[PET-OMat-S (machine-learned potential)] Co₆Ru₅Mn (Cmmm): bulk modulus = 170 GPa
[SG4] MoHf₄ (R3̄m): bulk modulus = 129 GPa